Compound	Symmetry	Method	Electronic DOS in a window of about ±0.2 eV centered on the Fermi energy [states/eV per atom]
tetragonal Sn2Ag	I4/mcm, no. 140	PBEsol+SOC	0.406
tetragonal In2Au2Ba	I4/mmm, no. 139	r²SCAN+SOC	0.567